Task: estimate the HSE06 result for a N-on-O substitution adjacent to a Ti-on-Hf substitution in monoclinic HfO2 (No. 14) (charge +2, spin 1/2, on the O site with 3 Hf at a mean 2.08 Å, about C1 symmetry, nucleus: Hf with 7 O at 2.02 to 2.25 Å, 3.04 Å from the atom with the most spin) (remark: hardly checked against measurements for such a metal; the isotropic part lacks core polarization).
Answer: ¹⁷⁷Hf principal hyperfine coupling constant (smallest in magnitude) 26.5 MHz, ¹⁷⁷Hf principal hyperfine coupling constant (middle by magnitude) 26.9 MHz and hafnium-177 hyperfine interaction tensor eigenvalue farthest from zero 35.1 MHz

Task: estimate the HSE06 result for a F-on-O substitution adjacent to a Sr-on-Hf substitution in ordered Hf0.5Zr0.5O2 (No. 7) (polar orthorhombic phase, Hf and Zr in alternate (001) planes, charge 0, spin 1/2, on the O site with 2 Hf and 1 Zr at a mean 2.11 Å, about C1 symmetry, nucleus: Hf with 7 O at 2.09 to 2.19 Å, 2.12 Å from the atom with the most spin) (remark: this charge is never the stable one; the defect's images may have set the spin's place; the isotropic part lacks core polarization).
Answer: ¹⁷⁷Hf principal hyperfine coupling constant (smallest in magnitude) -14.1 MHz, ¹⁷⁷Hf principal hyperfine coupling constant (middle by magnitude) -14.3 MHz and hafnium-177 hyperfine interaction tensor eigenvalue farthest from zero -15.6 MHz